Computed values

the gas-phase dissociation GaMeI → GaMe + I was studied in ωB97M-V//ωB97X-D3(BJ) (remark: not checked against measurements), where its D_0 equals 1.59 eV.
Within optB88-vdW//r²SCAN+rVV10, the reaction Ru(tmm)(CO)3 → Ru(tmm)(CO)2* + CO* (Ru(tmm)(CO)3 = tricarbonyl(trimethylenemethane)ruthenium) at a full inhibitor layer of bis(dimethylamino)dimethylsilane (bound by SiMe2(NMe2)2 → SiC6H17N2* + ½ H2; 2.0 per nm²) on clean molybdenum (110) surface (1.54 nm² cell) (remark: not checked against measurements; from a constrained structure, not a true saddle; the inhibitors move aside, over an unknown barrier; the top may be a constrained point on the way into the layer) is found to have a ΔE‡ relative to the separated reactants of -0.35 eV and a ΔE$_{TS}$ = E$_{TS}$(with inhibitor) − E$_{TS}$(without inhibitor), best site on each surface of 4.14 eV.